Calculated properties

## adsorbate-free Rh(111), surface Rh atom (bonded to 9 Rh, and to N of the adsorbate; 0.2 Å above the adsorbate-free surface's top heavy atom) beside intact adsorbed N2, coverage 1.01 per nm²
r2SCAN+rVV10 results
shortest bond length Rh-Rh: 2.71 Å
longest bond length Rh-Rh: 2.77 Å
bond length Rh-N (to the adsorbate): 1.92 Å